First-principles data

Boltzmann equation in PET-MAD, on a structure that the potential relaxed and DFT didn't predicts that Zn2GeSiP4 [I-4, #82] (temperature: 300) has a mean lattice thermal conductivity at 300 K by the Boltzmann equation in a learned potential of 28.48 W/(m K), a lattice thermal conductivity in its best direction at 300 K by the Boltzmann equation in a learned potential of 28.65 W/(m K), a lattice thermal conductivity in its worst direction at 300 K by the Boltzmann equation in a learned potential of 28.13 W/(m K), a ratio of the best direction's lattice thermal conductivity to the worst's at 300 K by the Boltzmann equation in a learned potential of 1.02, a mean lattice thermal conductivity with one isotope of each element at 300 K by the Boltzmann equation in a learned potential of 29.67 W/(m K) and a mean width of the phonons, as a share of their frequency, at 300 K by the Boltzmann equation in a learned potential of 0.81 %. HSE06 gives GeSiTe3 [C2/m, #12] a calculated least direct gap of 0.54 eV. r²SCAN predicts that the (110) surface of InCd2CuSe4 [I-42m, #121] has a surface energy of 0.39 J/m². r²SCAN gives Lu2O4 [C2/m, #12] a density of 9.47 g/cm³, an energy above competing phases of 25 meV/atom and a cohesive energy of 6.53 eV/atom. r2SCAN+rVV10 predicts that In4K14O13 [P2_1/c, #14] has a calculated band gap of 2.36 eV. r²SCAN gives Zr3In2Te6 [C2/m, #12] a shear modulus of 22 GPa and a Young's modulus of 53 GPa. r2SCAN+rVV10 gives SnMgN2 [Pna2_1, #33] a shear modulus of 66 GPa and a Young's modulus of 170 GPa. r2SCAN+U predicts that V3NiO8 [P1, #1] (remark: without scattering by spins) has a lattice thermal conductivity along a at 300 K by the Boltzmann equation in r2SCAN+U of 5.41 W/(m K), a lattice thermal conductivity along b at 300 K by the Boltzmann equation in r2SCAN+U of 4.41 W/(m K), a lattice thermal conductivity along c at 300 K by the Boltzmann equation in r2SCAN+U of 4.43 W/(m K), a lattice thermal conductivity in its best direction at 300 K by the Boltzmann equation in r2SCAN+U of 5.49 W/(m K) and a mean lattice thermal conductivity with one isotope of each element at 300 K by the Boltzmann equation in r2SCAN+U of 4.81 W/(m K).